Calculated properties

| compound | system | functional | remark | result |
|---|---|---|---|---|
| gaseous MoCl(PMe3)2 | name: chlorobis(trimethylphosphine)molybdenum | B2GP-PLYP-D3(BJ)//ωB97X-D3(BJ) | - | relative electronic energy of the sextet (quartet = 0) 0.38 eV; E_elec(S = 1/2) − E_elec(S = 3/2) 0.52 eV |
| gaseous OsF | name: osmium monofluoride | PBE0-D3(BJ)//ωB97X-D3(BJ) | - | relative electronic energy of the sextet (quartet = 0) 0.05 eV |
| gaseous RuClBr2 | name: dibromochlororuthenium | B2GP-PLYP-D3(BJ)//ωB97X-D3(BJ) | - | relative electronic energy of the sextet (quartet = 0) 0.34 eV; E_elec(S = 1/2) − E_elec(S = 3/2) 0.53 eV |
| gaseous CoO2 | name: cobalt dioxide | ωB97M-V//ωB97X-D3(BJ) | a ground state's spin is unsure; spin-contaminated | relative electronic energy of the sextet (quartet = 0) 0.11 eV |
| gaseous Mo(CO)⁻ | quartet, anion of: carbonylmolybdenum | PBE0-D3(BJ)//ωB97X-D3(BJ) | a ground state's spin is unsure | relative electronic energy of the sextet (quartet = 0) 0.07 eV; E_elec(S = 1/2) − E_elec(S = 3/2) 0.32 eV |
| gaseous FeI2(CO)⁺ | quartet, rearranged, cation of: carbonyldiiodoiron | r2SCAN-D4//ωB97X-D3(BJ) | - | relative electronic energy of the sextet (quartet = 0) 0.21 eV |
| gaseous ReF3⁻ | quartet, anion of: rhenium trifluoride | PBE0-D3(BJ)//ωB97X-D3(BJ) | - | relative electronic energy of the sextet (quartet = 0) 0.24 eV |
| gaseous OsCl | name: osmium monochloride | B2GP-PLYP-D3(BJ)//ωB97X-D3(BJ) | - | relative electronic energy of the sextet (quartet = 0) 0.27 eV |